Simulation summary

LaIrGe3 in I4mm, holes by HSE06 with spin–orbit coupling => S at carrier concentration 1e+18 cm⁻³ and T = 600 K 2 uV/K, S at carrier concentration 1e+19 cm⁻³ and T = 600 K 2 uV/K, S at carrier concentration 1e+20 cm⁻³ and T = 600 K 2 uV/K, S at carrier concentration 1e+21 cm⁻³ and T = 600 K 3 uV/K
CaHf(PO4)2 in C2/m, hole carriers by HSE06 with spin–orbit coupling => S at carrier concentration 1e+18 cm⁻³ and T = 600 K 800 uV/K, S at carrier concentration 1e+19 cm⁻³ and T = 600 K 601 uV/K, S at carrier concentration 1e+20 cm⁻³ and T = 600 K 403 uV/K, S at carrier concentration 1e+21 cm⁻³ and T = 600 K 201 uV/K
15R-zinc monosulfide in R3m, conduction electrons by HSE06 with spin–orbit coupling => S at carrier concentration 1e+18 cm⁻³ and T = 600 K -380 uV/K, S at carrier concentration 1e+20 cm⁻³ and T = 600 K -61 uV/K
Ag2BeSnS4 in I-42m, hole carriers by HSE06 with spin–orbit coupling => S at carrier concentration 1e+18 cm⁻³ and T = 600 K 698 uV/K, S at carrier concentration 1e+19 cm⁻³ and T = 600 K 500 uV/K, S at carrier concentration 1e+20 cm⁻³ and T = 600 K 307 uV/K, S at carrier concentration 1e+21 cm⁻³ and T = 600 K 138 uV/K
CsYCdSe3 in Cmcm, hole carriers by r2SCAN with spin–orbit coupling => S at carrier concentration 1e+18 cm⁻³ and T = 600 K 616 uV/K, S at carrier concentration 1e+19 cm⁻³ and T = 600 K 419 uV/K, S at carrier concentration 1e+20 cm⁻³ and T = 600 K 232 uV/K, S at carrier concentration 1e+21 cm⁻³ and T = 600 K 80 uV/K
La3Ga3Al2SnO14 in P321, electrons by r2SCAN with spin–orbit coupling => S at carrier concentration 1e+18 cm⁻³ and T = 600 K -485 uV/K, S at carrier concentration 1e+19 cm⁻³ and T = 600 K -290 uV/K, S at carrier concentration 1e+20 cm⁻³ and T = 600 K -118 uV/K
Sc2Rh5GeB2 in P4/mbm, conduction electrons by r2SCAN with spin–orbit coupling (remark: The undoped crystal's own electrons and holes change the coefficient by 10 μV/K or more up to 10²¹ per cm³ at 300 K, up to 10²¹ at 600 K and up to 10²¹ at 900 K, and the second set's often at heavier doping and lower temperature too. Those values hang on the overlap, and on giving electrons and holes the same relaxation time. r2SCAN can close a real gap. HSE06 gives these bands no gap) => S at carrier concentration 1e+18 cm⁻³ and T = 600 K -24 uV/K, S at carrier concentration 1e+19 cm⁻³ and T = 600 K -24 uV/K, S at carrier concentration 1e+20 cm⁻³ and T = 600 K -24 uV/K, S at carrier concentration 1e+21 cm⁻³ and T = 600 K -23 uV/K
strontium hydride bromide in P4/nmm, hole carriers by r2SCAN with spin–orbit coupling => S at carrier concentration 1e+18 cm⁻³ and T = 600 K 646 uV/K, S at carrier concentration 1e+19 cm⁻³ and T = 600 K 449 uV/K, S at carrier concentration 1e+20 cm⁻³ and T = 600 K 267 uV/K, S at carrier concentration 1e+21 cm⁻³ and T = 600 K 149 uV/K
Zr2N2Se in P63/mmc, electrons by HSE06 with spin–orbit coupling => S at carrier concentration 1e+18 cm⁻³ and T = 600 K -532 uV/K, S at carrier concentration 1e+19 cm⁻³ and T = 600 K -335 uV/K, S at carrier concentration 1e+20 cm⁻³ and T = 600 K -152 uV/K, S at carrier concentration 1e+21 cm⁻³ and T = 600 K -46 uV/K
WO2(TeO3) in Cc, hole carriers by r2SCAN with spin–orbit coupling => S at carrier concentration 1e+18 cm⁻³ and T = 600 K 707 uV/K, S at carrier concentration 1e+19 cm⁻³ and T = 600 K 509 uV/K, S at carrier concentration 1e+20 cm⁻³ and T = 600 K 316 uV/K, S at carrier concentration 1e+21 cm⁻³ and T = 600 K 146 uV/K
CdGaAsS in R3m, conduction electrons by HSE06 with spin–orbit coupling => S at carrier concentration 1e+18 cm⁻³ and T = 600 K -282 uV/K, S at carrier concentration 1e+19 cm⁻³ and T = 600 K -116 uV/K
InAlAs2 in R3m, electrons by HSE06 with spin–orbit coupling => S at carrier concentration 1e+18 cm⁻³ and T = 600 K -284 uV/K, S at carrier concentration 1e+19 cm⁻³ and T = 600 K -131 uV/K, S at carrier concentration 1e+20 cm⁻³ and T = 600 K -108 uV/K